{"compound": "amorphous In-Zn-O with In:Zn = 2:1", "system": "O atom (bonded to 4 In; 3.53 Å from the defect) at an O vacancy (charge +2; the missing O was bonded to 3 In; nearest metals In at 2.0 Å, In at 2.0 Å, In at 2.2 Å, In at 3.4 Å and In at 3.4 Å)", "method": "HSE06 on r2SCAN geometries", "remark": "such values missed their lab check; a learned potential made the glass; the sign means little, as η is near 1", "nuclear quadrupole coupling constant C_Q of ¹⁷O [MHz]": 1.96}
{"compound": "amorphous Ga-Zn-O with Ga:Zn = 5:1", "system": "O atom (bonded to 3 Ga; 3.45 Å from the defect) at an O vacancy with two H 2.7 and 4.2 Å away (charge +2; as one H on metal and a hydroxyl; the missing O was bonded to 3 Ga; the metals nearest to the vacant site are Ga at 2.0 Å, Ga at 2.1 Å, Ga at 2.4 Å, Ga at 2.8 Å and Ga at 3.4 Å)", "method": "HSE06 on r2SCAN geometries", "remark": "such values missed their lab check; a learned potential made the glass", "nuclear quadrupole coupling constant C_Q of ¹⁷O [MHz]": 5.97}
{"compound": "amorphous In-Ga-O with In:Ga = 1:5", "system": "O atom (bonded to 1 In and 2 Ga at 1.84 to 2.15 Å), quenched sample no. 8, free of defects", "method": "LAK on r2SCAN geometries", "remark": "such values missed their lab check; a learned potential made the glass; the sign means little, as η is near 1", "nuclear quadrupole coupling constant C_Q of ¹⁷O [MHz]": -4.52}
{"compound": "amorphous In-Ga-Zn oxide (In:Ga:Zn = 2:1:3)", "system": "O atom (bonded to 3 In; 3.17 Å from the defect) at an O vacancy holding one H (charge +1; as H on metal; the missing O was bonded to 2 In and 2 Zn; nearest metals Zn at 2.0 Å, In at 2.1 Å, In at 2.4 Å, Zn at 2.5 Å and Zn at 3.5 Å)", "method": "LAK on r2SCAN geometries", "remark": "such values missed their lab check; a learned potential made the glass", "nuclear quadrupole coupling constant C_Q of ¹⁷O [MHz]": 4.76}